* Ta2GeC [Immm, orthorhombic]: DFT-r2SCAN density ρ 12.26 g/cm³, mean nearest-neighbour distance 2.255 Å, unit-cell parameter a 2.988 Å, length of lattice vector b 5.335 Å, lattice constant c 7.588 Å, C-site bond length averaged over the 4 nearest neighbours 2.079 Å
* CaHfS3 [P3m1]: DFT-PBE (remark: without LO-TO splitting) maximum zone-center phonon frequency (no LO-TO splitting) 349 cm^-1